DFT results

Compound, Symmetry, Case, Method, Remark, Result
Ba3Pd3Cu, -, "(001) film, ~15 Å thick, indexed on the ordered crystal's axes, outermost Pd replaced by Rh", HSE06, -, WF 2.6 eV
Ca2AlGeP, P2_1/m, "mercury substitutional on aluminum, 25% Hg substitution", HSE06, -, calculated widest DOS gap near the Fermi level E_F 0.282 eV; calculated ε(lowest unoccupied) − ε(highest occupied) 0.000 eV
Ti3Co2Li3, P-62m, -, OFR2, -, density of states within about 0.4 eV of the Fermi energy 0.764 states/eV per atom
Nb8Fe, Fmmm, "(001) surface, 13.6 Å film", MACE-MPA-0 (machine-learned potential), -, surface energy γ 2.2 J m-2
4H-BaRuO3, P63/mmc, "Bi substituting for Ru, 1 in 8", PBEsol, -, density of states within about 0.4 eV of the Fermi energy 0.605 states/eV per atom
BaCa2PSb, P4mm, -, PBEsol, -, K_0 28 GPa
Ni4Pt4Cu, I4/mmm, -, r2SCAN, -, formation energy from the elements -0.1 eV per atom
Hf2Zr5TaN8, P1, "carbon substitutional on nitrogen (site 8 of 8), site fraction 1/16", BEEF-vdW, doubtful: it includes the strain energy of another functional's geometry, substitution energy E_sub 1.7 eV
(010) YScIn2N4 surface, P2_1/m, t_film = 8.3 Å, SOGGA, -, CBM depth below vacuum 3.8 eV
hcp Sn, P63/mmc, -, rVV10, -, density of states within about 0.2 eV of the Fermi energy 0.523 states/eV per atom; avg. Fermi velocity v_F 12.09 10⁵ m/s
TiPd3Zn2, P4/mmm, -, PET-OMat-S (machine-learned potential), -, min. optical phonon freq. at Γ (imag. as negative) 78.05 cm⁻¹
Co2Cu3, C2/m, -, r2SCAN+rVV10, -, density of states within about 0.4 eV of the Fermi energy 0.704 states/eV per atom; spin polarization near E_F -59.41 %; maximum site-projected spin moment 1.869 μB
Li5Tl2, R-3m, "neutral lithium-site vacancy (site 2 of 3), lithium-rich, 28 atoms/cell", rVV10, doubtful: it includes the strain energy of another functional's geometry, E_form 0.8 eV
HfCoP, Pnma, "neutral phosphorus-site vacancy, supercell size: 24 atoms", PBEsol, -, calculated ε(lowest unoccupied) − ε(highest occupied) 0.000 eV
Ge3Si3N8, P3, "aluminum substitutional on germanium (site 1 of 2), site fraction 1/6", PBEsol, -, substitution energy E_sub -0.8 eV
(11-20) BaLa2Co surface, R-3m, t_film = 6.0 Å, PBEsol, -, surface energy γ 0.7 J m-2
Ba2TiFeO6, Fm-3m, "neutral iron-site vacancy, supercell size: 40 atoms", r2SCAN+rVV10, -, density of states within about 0.4 eV of the Fermi energy 0.183 states/eV per atom; spin polarization near E_F 47.22 %; total spin moment per cell 8 μB; maximum site-projected spin moment 2.563 μB
FeGe2, I4/mcm, "As substituting for Ge, 1 in 16", LDA, -, density of states within about 0.4 eV of the Fermi energy 0.565 states/eV per atom; spin polarization near E_F -20.17 %; total spin moment per cell 11.23 μB; maximum site-projected spin moment 1.643 μB
Cs2RbMg12As9, Cmmm, -, SCAN, doubtful: it includes the strain energy of another functional's geometry, formation energy from the elements -0.8 eV per atom
(11-20) CoCuSn4 surface, R-3m, t_film = 4.4 Å, HSE06, -, WF 4.3 eV
YMn2Pd9, P4/mmm, "lithium substitutional on palladium (site 2 of 4), site fraction 1/18", r2SCAN, not the ground state, density of states within about 0.4 eV of the Fermi energy 0.591 states/eV per atom; spin polarization near E_F -7.13 %; total spin moment per cell 18.2 μB; maximum site-projected spin moment 4.271 μB
CsLaPbF6, P3, -, optB88-vdW, -, calculated widest DOS gap near the Fermi level E_F 5.203 eV; calculated ε(lowest unoccupied) − ε(highest occupied) 5.203 eV
RbNiInCl6, P312, "neutral Cl interstitial, 27-atom cell", r2SCAN, doubtful, largest displacement magnitude among host-lattice atoms 0.159 Å
Cu2SiSe3, Cmc21, "(100) surface, 11.5 Å film", HISS, -, ionization potential 5.9 eV